Formula  Symmetry  Case  Theory  Result
Sn3AsO4F3  R3  on the lattice of Sn3PO4F3  DFT-r2SCAN  total (electronic + ionic) dielectric constant 17.5
Al$_{4}$PN$_{3}$  P$\bar{4}$3m, cubic  -  PET-MAD-S 1.6 (machine-learned potential)  V/N 12.6 Å3/atom